DFT results

Crystal & Symmetry & Case & experimental value & Theory & Remark & Result \\
\hline
CoTa & Pnma & - & - & HISS & - & atomic volume 13.9 Å³/atom \\
SbS & P$\bar{3}$m1 & under biaxial strain of -1% in the (0001) plane & - & PBEsol+D3 & doubtful: it relaxed to a cell whose proportions differ from the given one's by over 8% & atomic volume 23.7 Å³/atom \\
CoCu3 & Pm-3m & - & - & EAM (force field) & - & aggregate compressional wave velocity V$_P$ 4.787 km s⁻¹; isotropic aggregate V$_S$ 2.505 km s⁻¹; Debye temperature (elastic) 368.1 K \\
Pd2Si & P-62m & -3% biaxial strain in the (11-20) plane & unstrained Pd2Si (C22, P-62m): a = 6.48, c = 3.42 Å; unstrained Pd2Si (Fe2P type, P-62m): density = 9.589 g/cm³ (X-ray density) & DFT-r2SCAN & - & cell parameter a 6.408 angstrom; cell parameter along the c axis 3.396 angstrom; ρ$_{calc}$ 9.579 g/cm^3; average nearest-neighbor distance ⟨d$_{NN}$⟩ 2.436 angstrom; distance from palladium to the closest atom in its first coordination shell 2.389 angstrom; maximum first-shell bond length around palladium 2.851 angstrom \\